Simulation summary

With r²SCAN+rVV10, we obtain for a HoAs(100)/Y2SiO5(10-1) junction a shortest nearest-neighbor distance across the interface of 2.21 Å and an interfacial dipole shift of 1.06 eV.
Calculations on Pmmn Cu3Al(100) on Fmmm Cs2P3(111), fit 2 with r²SCAN+rVV10 yield a shortest nearest-neighbor distance across the interface of 2.32 Å and an interfacial dipole shift of 2.87 eV.
Calculations on a Pm(0001)/KYS2(10-14) junction with r²SCAN+rVV10 yield a shortest nearest-neighbor distance across the interface of 2.81 Å and an interfacial dipole shift of 0.860 eV.
With r²SCAN+rVV10, we obtain for a ZrPtGe(001)/Y2SiO5(10-1) junction a shortest nearest-neighbor distance across the interface of 2.19 Å and an interfacial dipole shift of 0.669 eV.
Calculations on a Ta5Ge3(211)/BaWO4(101) junction with r²SCAN+rVV10 yield a shortest nearest-neighbor distance across the interface of 2.04 Å and an interfacial dipole shift of 3.29 eV.
With r²SCAN+rVV10, we obtain for Fm-3m ScAs(100) on R3c BiFeO3(11-20) a shortest nearest-neighbor distance across the interface of 2.01 Å and an interfacial dipole shift of 0.0441 eV.
With r²SCAN+rVV10, we obtain for a LaGa2(0001)/KInTe2(100) junction a shortest nearest-neighbor distance across the interface of 3.14 Å and an interfacial dipole shift of -0.669 eV.
Calculations on a Ta(100)/MgSc2S4(100) junction with r²SCAN+rVV10 yield a shortest nearest-neighbor distance across the interface of 2.51 Å and an interfacial dipole shift of -1.51 eV.
Calculations on a Li(111)/Zr5Al3C(0001) junction with r²SCAN+rVV10 yield a shortest nearest-neighbor distance across the interface of 2.19 Å.
Calculations on an AlSb(110)/tetragonal PbTiO3(210) junction with r²SCAN+rVV10 yield a shortest nearest-neighbor distance across the interface of 1.76 Å and an interfacial dipole shift of 0.879 eV.
Calculations on an Ag(111)/SeO2(100) junction with r²SCAN+rVV10 yield a shortest nearest-neighbor distance across the interface of 2.46 Å and an interfacial dipole shift of -0.303 eV.
With r²SCAN+rVV10, we obtain for a WC(10-11)/MgO2H2(0001) junction a shortest nearest-neighbor distance across the interface of 1.97 Å and an interfacial dipole shift of 3.43 eV.
Calculations on a ThTe(111)/cubic HfO2(111) junction with r²SCAN+rVV10 yield a shortest nearest-neighbor distance across the interface of 2.31 Å and an interfacial dipole shift of 0.574 eV.
Calculations on an Er(10-11)/NaAlF4(010) junction with r²SCAN+rVV10 yield a shortest nearest-neighbor distance across the interface of 2.44 Å and an interfacial dipole shift of 1.87 eV.
Calculations on I-42d CaGeN2(001) on F-43m GaAs(100) with r²SCAN+rVV10 yield a shortest nearest-neighbor distance across the interface of 1.99 Å and an interfacial dipole shift of -1.90 eV.
Calculations on a Re(10-10)/LiTa3O8(010) junction with r²SCAN+rVV10 yield a shortest nearest-neighbor distance across the interface of 2.11 Å and an interfacial dipole shift of 0.303 eV.
Calculations on Fm-3m Cu(110) on I-42d AgAlTe2(110) with r²SCAN+rVV10 yield a shortest nearest-neighbor distance across the interface of 2.46 Å and an interfacial dipole shift of 0.0618 eV.
With r²SCAN+rVV10, we obtain for an Ag(100)/PtAs2(100) junction a shortest nearest-neighbor distance across the interface of 2.60 Å and an interfacial dipole shift of -1.01 eV.
Calculations on a tetragonal MoO2(001)/Sc2O3(100) junction with r²SCAN+rVV10 yield a shortest nearest-neighbor distance across the interface of 1.95 Å and an interfacial dipole shift of 0.327 eV.
Calculations on Fm-3m Cu(100) on P4mm PbTiO3(100) with r²SCAN+rVV10 yield a shortest nearest-neighbor distance across the interface of 2.04 Å and an interfacial dipole shift of 0.920 eV.
Calculations on a TiAlN2(001) [rock salt (100)]/InGaZnO4(11-20) junction with r²SCAN+rVV10 yield a shortest nearest-neighbor distance across the interface of 1.79 Å and an interfacial dipole shift of -2.27 eV.
With r²SCAN+rVV10, we obtain for a Nb2B3(010)/HfSiO4(100) junction a shortest nearest-neighbor distance across the interface of 2.33 Å and an interfacial dipole shift of 0.505 eV.
Calculations on a Co2Si(001)/cubic HfO2(111) junction with r²SCAN+rVV10 yield a shortest nearest-neighbor distance across the interface of 1.79 Å and an interfacial dipole shift of 0.312 eV.
Calculations on Fm-3m Ag(100) on I41/a BaMoO4(001) with r²SCAN+rVV10 yield a shortest nearest-neighbor distance across the interface of 2.48 Å and an interfacial dipole shift of 0.733 eV.
Calculations on Im-3m Cr(110) on Fm-3m ZrO2(110) with r²SCAN+rVV10 yield a shortest nearest-neighbor distance across the interface of 2.00 Å and an interfacial dipole shift of 2.53 eV.
Calculations on a CuSe2(010)/RbAgO(110) junction, lattice match 3 with r²SCAN+rVV10 yield a shortest nearest-neighbor distance across the interface of 3.17 Å and an interfacial dipole shift of 1.86 eV.
With r²SCAN+rVV10, we obtain for P-31c Ti3O(0001) on F-43m BN(111)B a shortest nearest-neighbor distance across the interface of 2.05 Å and an interfacial dipole shift of -0.847 eV.
With r²SCAN+rVV10, we obtain for a Nb(110)/Cu2CdGeTe4(001) junction a shortest nearest-neighbor distance across the interface of 2.65 Å and an interfacial dipole shift of 0.160 eV.
With r²SCAN+rVV10, we obtain for a MnPd(101)/La2Pd2O5(110) junction a shortest nearest-neighbor distance across the interface of 1.96 Å and an interfacial dipole shift of 3.90 eV.
With r²SCAN+rVV10, we obtain for a Ti3O(10-11)/MgS(100) junction, lattice match 2 a shortest nearest-neighbor distance across the interface of 2.12 Å and an interfacial dipole shift of 0.535 eV.
With r²SCAN+rVV10, we obtain for an As2S3(010)/Cu2O(110) junction a shortest nearest-neighbor distance across the interface of 2.13 Å.
Calculations on a Ti2AlC(0001)/LiC(112) junction with r²SCAN+rVV10 yield a shortest nearest-neighbor distance across the interface of 2.13 Å and an interfacial dipole shift of 1.89 eV.